First-principles data

HSE06+rVV10 on r²SCAN+rVV10 geometries run on single Zn adatom on substrate-free graphene with a Stone-Wales defect (remark: not checked against measurements) finished: barrier to cross the sheet from its landing position = 6.11 eV
rev-vdW-DF2 on r²SCAN+rVV10 geometries run on single Ru adatom on free-standing pristine monolayer 1H-WSe2 under 2% biaxial tensile strain (remark: not checked against measurements; a trap on the path costs more to leave) finished: barrier to cross the sheet from its landing position = 0.52 eV